First-principles data

According to r²SCAN, a Zn atom (bonded to 4 O; 3.79 Å from the defect) at interstitial H (charge -1; as H on metal; nearest metals Zn at 1.7 Å, Zn at 1.8 Å, In at 2.2 Å, Zn at 2.5 Å and In at 3.2 Å) in amorphous InGaZnO4 (remark: such values missed their lab check; a learned potential made the glass; usually not the lowest form at this charge) has a C_Q(⁶⁷Zn) of -14.9 MHz and an asymmetry parameter of the nuclear quadrupole interaction of 0.33.